Σ5 (670)/(9-20)[001] asymmetric tilt grain boundary in fcc Ir | PBEsol + Landauer transport (remark: the same calculation in r2SCAN missed its lab check) | specific resistance (resistance × area): 0.632 fΩ m² | average electron reflection coefficient, incident from the (670) grain: 56.2 % | average electron reflection coefficient, incident from the (92̄0) grain: 56.5 % | Landauer conductance per unit cross-sectional area: 0.8921 ×10¹⁵ S/m²
the asymmetric 52.2° grain boundary (3 -4 0)/(2 -11 10) (Σ75) in CsCl-type IrAl | PBEsol + Landauer transport (remark: the same calculation in r2SCAN missed its lab check on pure metals' clean boundaries; a form of nearly equal energy has another resistance; may not be converged) | specific resistance (resistance × area): 8.80 fΩ m² | average probability of electron reflection: 74.1 % | Landauer conductance per unit cross-sectional area: 0.08425 ×10¹⁵ S/m²